With optB88-vdW//rev-vdW-DF2, we obtain for dissociation of H from adsorbed BH2OC(CH3)(CHC(CH3)(O)), leaving BHOC(CH3)(CHC(CH3)(O))* with H* also adsorbed, at Ir(100) (remark: the same calculation in rev-vdW-DF2 missed its lab check; a bond is so stretched that an adsorbate may be little more than its pieces; a lower, chelated state may have been missed; no saddle was found on the path) a maximum energy along the proposed reaction path, relative to the adsorbed reactant of 0.00 eV.